Simulation summary

We ran r2SCAN+rVV10 on IrN2Cl4 (P-1, triclinic) and found that its magnetic moment is 0.00 μB per atom.

When the Mg-Co-In compound Mg2Co2In (Immm, orthorhombic) is calculated with r²SCAN, the magnetic moment is 0.00 μB per atom.

When the Cr-Co-Os compound CrCo2Os (Cmcm, orthorhombic) is calculated with r²SCAN, the magnetic moment is 0.21 μB per atom.

We ran r²SCAN on NpPd2Si2 (neptunium palladium silicide) (I4/mmm, tetragonal) and found that its magnetic moment is 0.00 μB per atom.

We ran r2SCAN+rVV10 on GdScS2I2 (Pmm2) and found that its magnetic moment is 0.00 μB per atom.

When NaNiCo3O8 (sodium nickel cobalt oxide) (C2/m, monoclinic) is calculated with r2SCAN+U, the magnetic moment is 0.00 μB per atom.

When the Fe-Cu-Au compound FeCu5Au6 (Immm, orthorhombic) is calculated with r²SCAN, the magnetic moment is 0.00 μB per atom.

We ran r2SCAN+U on Np2O2Cl5 (C2/m, monoclinic) and found that its magnetic moment is 0.56 μB per atom.